Calculated properties

Rh(C2H4)Cp adsorbed on Al/Rh-terminated RhAl(110)
functional: rev-vdW-DF2
q_Bader(ads): -1.14 e
Δφ on adsorption at 1.01 nm² per adsorbate: -0.95 eV
harmonic ν_max of the adsorbate: 3141 cm^-1

MeSH adsorbed on bare Ir(111), coverage 0.98 per nm², intact
functional: r2SCAN+rVV10
closest bonding distance of adsorbate S to surface Ir: 2.31 Å
largest change in S-H bond length on adsorption: 0.011 Å
largest change in C-H bond length on adsorption: 0.003 Å
largest change in S-C bond length on adsorption: 0.002 Å